- a single Ga adatom on graphene: transition-state theory on rev-vdW-DF2 with r²SCAN+rVV10's prefactor (remark: the same calculation in r2SCAN+rVV10 missed its lab check on barriers) adatom hop rate per path along the easy diffusion direction at 25 °C 4.7e+10 s⁻¹